Calculations on the gas-phase reaction ZnF2 → ZnF + F with PBE0-D3(BJ) yield a reaction enthalpy at 298 K of 482.8 kJ/mol and an entropy change on reaction at a temperature of 298 K and a pressure of 1 bar of 139 J/(mol K).
Calculations on the gas-phase reaction ZnEt2 + H2S → ZnEt(SH) + C2H6 with r2SCAN-D4//PBE0-D3(BJ) (remark: not checked against measurements) yield a reaction enthalpy at 298 K of -126.8 kJ/mol.
With ωB97M(2)//PBE0-D3(BJ), we obtain for the gas-phase reaction YH3 + NH3 → YH2(NH2) + H2 (remark: not checked against measurements) a reaction enthalpy at 298 K of -114.7 kJ/mol.
Calculations on the gas-phase ligand exchange Ru(CH3)Cp(CO)2 + BH3 → RuHCp(CO)2 + BH2CH3 with ωB97M-V//ωB97X-D3(BJ) (remark: not checked against measurements) yield an enthalpy of reaction at 298 K of -85.7 kJ/mol, a reaction Gibbs free energy (T = 100 °C, p = 1 bar) of -95.7 kJ/mol, a reaction Gibbs free energy (T = 200 °C, p = 1 bar) of -98.4 kJ/mol, a reaction Gibbs free energy (T = 300 °C, p = 1 bar) of -101.0 kJ/mol and a reaction Gibbs free energy (T = 400 °C, p = 1 bar) of -103.6 kJ/mol.
With ωB97M(2)//PBE0-D3(BJ), we obtain for the gas-phase reaction Ni(dmap)2 → Ni(CH3NCH2CH(CH3)O)(dmap) + CH3 (dmap: 1-dimethylamino-2-propoxide) (remark: not checked against measurements; a ground state's spin is unsure) a reaction enthalpy at 298 K of 283.5 kJ/mol.
With CCSD(T)//PBE0-D3(BJ), we obtain for the gas-phase reaction B(OMe)3 + HF → BF(OMe)2 + MeOH (remark: not checked against measurements) a reaction enthalpy at 298 K of -8.9 kJ/mol.
With r2SCAN-D4//ωB97X-D3(BJ), we obtain for the gas-phase ligand exchange AlH(CH3)2 + AlI3 → AlH(CH3)I + Al(CH3)I2 (remark: not checked against measurements) an enthalpy of reaction at 298 K of -26.2 kJ/mol.
With CCSD(T)//ωB97X-D3(BJ), we obtain for the gas-phase ligand exchange BCl3 + SiH(CH3)3 → BHCl2 + SiCl(CH3)3 (remark: not checked against measurements) an enthalpy of reaction at 298 K of -41.6 kJ/mol.
With PW6B95-D3(BJ)//ωB97X-D3(BJ), we obtain for the gas-phase reaction Ru(cyclo[CHCHCHCHN])(EtCp) + Si(OH)(OSiH3)3 → Ru(EtCp)(OH) + Si(OSiH3)3(cyclo[NCHCHCHCH]) (second reactant: a molecular model of a lone silanol; surface modeled: silica) (remark: not checked against measurements) an enthalpy of reaction at 298 K of 220.4 kJ/mol.
Calculations on the gas-phase reaction Hf(CH3)2Cp2 + SiF(OH)(OSiH3)2 → Hf(OSiF(OSiH3)2)(CH3)Cp2 + CH4 (second reactant: a molecular model of a silanol beside a fluoride; surface modeled: silica) with r2SCAN-D4//ωB97X-D3(BJ) (remark: not checked against measurements) yield an enthalpy of reaction at 298 K of -209.5 kJ/mol.
Calculations on the gas-phase ligand exchange Rh(acac)(cod) + Zn(C2H5)2 → Rh(C2H5)(cod) + Zn(C2H5)(acac) (acac: acetylacetonate, cod: 1,5-cyclooctadiene) with ωB97M-V//ωB97X-D3(BJ) (remark: not checked against measurements) yield an enthalpy of reaction at 298 K of 27.3 kJ/mol, a reaction Gibbs free energy (T = 100 °C, p = 1 bar) of 23.1 kJ/mol, a reaction Gibbs free energy (T = 200 °C, p = 1 bar) of 21.7 kJ/mol, a reaction Gibbs free energy (T = 300 °C, p = 1 bar) of 20.3 kJ/mol and a reaction Gibbs free energy (T = 400 °C, p = 1 bar) of 18.8 kJ/mol.
Calculations on the protonolysis reaction Ga(CH$_{3}$)$_{3}$(g) + CH$_{3}$OH(g) → Ga(CH$_{3}$O)(CH$_{3}$)$_{2}$(g) + CH$_{4}$(g) with CCSD(T)//ωB97X-D3(BJ) yield an enthalpy of reaction at 298 K of -89.5 kJ/mol.
Calculations on the gas-phase reaction SEt2 → SHEt + C2H4 with PBE0-D3(BJ) (remark: not checked against measurements) yield a reaction enthalpy at 298 K of 106.6 kJ/mol and a reaction entropy at a temperature of 298 K and a pressure of 1 bar of 165 J/(mol K).
Calculations on the gas-phase protolysis CoCp(CO)2 + HCl → CoCl(CO)2 + CpH with r2SCAN-D4//ωB97X-D3(BJ) (remark: the same calculation in ωB97M-V missed its lab check on transition metals' reaction enthalpies) yield an enthalpy of reaction at 298 K of 90.3 kJ/mol.
With ωB97M-V//ωB97X-D3(BJ), we obtain for the gas-phase reaction of AlCl3 with HN(CH3)2 to form Al(N(CH3)2)Cl2 by proton transfer and HCl elimination an enthalpy of reaction at 298 K of 50.3 kJ/mol, a reaction Gibbs free energy (T = 100 °C, p = 1 bar) of 57.7 kJ/mol, a reaction Gibbs free energy (T = 200 °C, p = 1 bar) of 59.8 kJ/mol, a reaction Gibbs free energy (T = 300 °C, p = 1 bar) of 61.8 kJ/mol and a reaction Gibbs free energy (T = 400 °C, p = 1 bar) of 63.6 kJ/mol.
With optB88-vdW//PBE0-D3(BJ), we obtain for the gas-phase reaction Mo((CH3)3CN)2Cl2 → Mo((CH3)3CN)2Cl + Cl (remark: not checked against measurements) a reaction enthalpy at 298 K of 422.5 kJ/mol.
With ωB97M-V//ωB97X-D3(BJ), we obtain for O + SiHCl$_{3}$ → OH + SiCl$_{3}$ (abstraction, gas phase) an enthalpy of reaction at 298 K of -41.5 kJ/mol, a reaction Gibbs free energy (T = 100 °C, p = 1 bar) of -52.0 kJ/mol, a reaction Gibbs free energy (T = 200 °C, p = 1 bar) of -54.9 kJ/mol, a reaction Gibbs free energy (T = 300 °C, p = 1 bar) of -57.7 kJ/mol and a reaction Gibbs free energy (T = 400 °C, p = 1 bar) of -60.4 kJ/mol.
With PW6B95-D3(BJ)//ωB97X-D3(BJ), we obtain for the gas-phase abstraction Ir(MeCp)(chd) + OH → Ir(cyclo[C(CH2)CHCHCHCH])(chd) + H2O (chd: 1,3-cyclohexadiene) (remark: the same calculation in ωB97M-V missed its lab check on transition metals' reaction enthalpies) an enthalpy of reaction at 298 K of -108.1 kJ/mol.
With PW6B95-D3(BJ)//ωB97X-D3(BJ), we obtain for the bimolecular gas-phase exchange Al(CH$_{3}$)$_{2}$Cl + BH$_{3}$ → AlH(CH$_{3}$)Cl + BH$_{2}$CH$_{3}$ (remark: not checked against measurements) an enthalpy of reaction at 298 K of -9.2 kJ/mol.
Calculations on the gas-phase reaction Al(CH3CH(CH3)O)(CH3)2 + Si(OH)(CH3)(OSiH3)2 → Al(OSi(CH3)(OSiH3)2)(CH3CH(CH3)O)(CH3) + CH4 (second reactant: a molecular model of a silanol beside a methyl; surface modeled: a low-k organosilicate) with PW6B95-D3(BJ)//ωB97X-D3(BJ) (remark: not checked against measurements; the new group bends back onto the metal, which a surface may not allow) yield an enthalpy of reaction at 298 K of -192.0 kJ/mol.
With RPBE//PBE0-D3(BJ), we obtain for the gas-phase reaction Al(C2H5)Cl2 → Al(CH2)Cl2 + CH3 (remark: not checked against measurements) a reaction enthalpy at 298 K of 315.4 kJ/mol.
Calculations on the gas-phase reaction HfCl3(NEtMe) → HfCl3(NHMe) + C2H4 with ωB97M(2)//PBE0-D3(BJ) (remark: not checked against measurements) yield a reaction enthalpy at 298 K of 91.4 kJ/mol.
With ωB97M-V//PBE0-D3(BJ), we obtain for the gas-phase reaction Zr(MeCp)2Me(OMe) + HF → Zr(MeCp)2MeF + MeOH (remark: not checked against measurements) a reaction enthalpy at 298 K of -50.4 kJ/mol, a ΔG$_{rxn}$ at 298 K and 1 bar of -58 kJ/mol, a ΔG$_{rxn}$ at 500 K and 1 bar of -64 kJ/mol and a ΔG$_{rxn}$ at 700 K and 1 bar of -70 kJ/mol.
With ωB97M(2)//PBE0-D3(BJ), we obtain for the gas-phase reaction ZrCp2Me2 + H2O → ZrCp2Me(OH) + CH4 (remark: not checked against measurements) a reaction enthalpy at 298 K of -157.9 kJ/mol.
With optB88-vdW//PBE0-D3(BJ), we obtain for the gas-phase reaction CH2CCHCCH → CH2CCCCH + H a reaction enthalpy at 298 K of 324.4 kJ/mol.
With optB88-vdW//PBE0-D3(BJ), we obtain for the gas-phase reaction Sc(Me-amd)3 → Sc(Me-amd)2 + Me-amd (Me-amd: N,N'-dimethylacetamidinate) (remark: not checked against measurements) a reaction enthalpy at 298 K of 433.7 kJ/mol.
Calculations on the gas-phase addition of CH$_{3}$OH to RuO$_{4}$ to form RuO$_{3}$(CH$_{3}$O)(OH) with CCSD(T)//ωB97X-D3(BJ) (remark: not checked against measurements; a species has a lower, rearranged form) yield an enthalpy of reaction at 298 K of 84.8 kJ/mol.
With ωB97M-V//ωB97X-D3(BJ), we obtain for the gas-phase addition MoOCl4 + BH3 → MoH(BH2O)Cl4 (remark: not checked against measurements; a species has a lower, rearranged form) an enthalpy of reaction at 298 K of -36.2 kJ/mol, a reaction Gibbs free energy (T = 100 °C, p = 1 bar) of 8.1 kJ/mol, a reaction Gibbs free energy (T = 200 °C, p = 1 bar) of 20.6 kJ/mol, a reaction Gibbs free energy (T = 300 °C, p = 1 bar) of 33.1 kJ/mol and a reaction Gibbs free energy (T = 400 °C, p = 1 bar) of 45.4 kJ/mol.
With r2SCAN-D4//ωB97X-D3(BJ), we obtain for the homogeneous gas reaction MoOCl$_{3}$ + SiCl$_{2}$ → MoO(SiCl$_{3}$)Cl$_{2}$ (bond insertion) (remark: the same calculation in ωB97M-V missed its lab check on transition metals' reaction enthalpies) an enthalpy of reaction at 298 K of -178.2 kJ/mol.
With RPBE//PBE0-D3(BJ), we obtain for the gas-phase reaction Ni(EtCp)2 → Ni(cyclo[C(CH2)CHCHCHCH])(EtCp) + CH3 (remark: not checked against measurements) a reaction enthalpy at 298 K of 212.2 kJ/mol.
Calculations on the gas-phase reaction HfCpCl3 + Si(NH2)3 → HfCpCl2 + SiCl(NH2)3 (second reactant: a molecular model of a K centre, which is a threefold Si with an unpaired electron; surface modeled: silicon nitride) with PW6B95-D3(BJ)//ωB97X-D3(BJ) (remark: not checked against measurements; strong spin-orbit coupling is left out) yield an enthalpy of reaction at 298 K of -7.8 kJ/mol.
Calculations on the gas-phase reaction Sb(OEt)3 → Sb(OH)(OEt)2 + C2H4 with PBE0-D3(BJ) (remark: not checked against measurements) yield a reaction enthalpy at 298 K of 65.6 kJ/mol and a reaction entropy at a temperature of 298 K and a pressure of 1 bar of 162 J/(mol K).